DFT results

PtPd3Ge2Si2 (Amm2) / hybrid DFT (HSE06) / DOS near E_F (about ±0.2 eV) 0.170 states/eV per atom